Calculated properties

We ran r2SCAN on HSE06 geometries on the Sc–Ta complex (Sc_Hf–Ta_Hf) in HZO (HfZrO₄) (Pc, monoclinic) (polar orthorhombic phase, Hf and Zr in alternate (001) planes, charge -1, spin 1/2, about C1 symmetry, nucleus: Zr with 7 O at 2.04 to 2.26 Å, 3.44 Å from the atom with the most spin) (remark: not checked against measurements; the sign means little, as η is near 1) and found that its quadrupolar coupling constant of ⁹¹Zr is -18.2 MHz. We ran HSE06 hybrid DFT on C on O's site next to Ge on Zr's site in monoclinic ZrO2 (P21/c) (charge +1, spin 1/2, on the O site with 4 Zr at a mean 2.21 Å, about C1 symmetry, nucleus: Zr with 7 O at 2.01 to 2.43 Å, 3.39 Å from the atom with the most spin) (remark: this charge is never the stable one) and found that its quadrupolar coupling constant of ⁹¹Zr is -39.8 MHz, its EFG asymmetry parameter η is 0.27, its integrated spin magnetization in the atom's Voronoi volume is 0.007 electrons, its s-orbital spin population in the atom's PAW sphere is 0.001 electrons, its p-projected spin magnetization within the atom's PAW sphere is 0.001 electrons and its d-orbital spin population in the atom's PAW sphere is 0.004 electrons.